{"formula": "Al2O3(0001) (α phase, clean surface)", "case": "surface Al atom (bonded to 3 O, and to Cl of the adsorbate; 0.3 Å above the adsorbate-free surface's top heavy atom; one of 3 alike) beside reacted SnCl4 (split into Cl3Sn (on Al and O) and Cl (on Al)), coverage 0.73 per nm²", "xc": "HSE06 ΔSCF on r2SCAN+rVV10 geometries", "remark": "its lab check passed, but had no case like this; its calibration, in a metal, may not carry over; other products may be lower", "core-level Al 2p3/2 binding energy (from the vacuum level of the adsorbate-free surface, calibrated to one measured line) [eV]": 79.44}